Simulation summary

| Formula | Space group | Case | Theory | Remark | Result |
|---|---|---|---|---|---|
| L21 CrCo<sub>2</sub>Ge | - | (110) surface plane, d<sub>slab</sub> = 6.0 Å | r2SCAN | doubtful | work function Φ 4.5 eV |
| MnFeAl | I4mm | (110) surface, 9.4 Å film | HSE06 | - | net spin moment 2.0 μB per atom |
| SiAs | - | sheet | r2SCAN | - | unit cell dimension a 3.670 Å; lattice parameter b 21.21 Å; thickness between the outermost atoms 4.794 Å |
| BeCd<sub>4</sub>Se<sub>5</sub> | I-4 | - | PBEsol | - | V/N 25 Å^3/atom |